DFT results

Ga4Al4As6BiSb (Pm) by OFR2 (remark: doubtful: it includes the strain energy of another functional's geometry) => mixing enthalpy with respect to R3m Ga₂Al₂As₃Sb and R3m Ga₂Al₂As₃Bi 0.998 meV/atom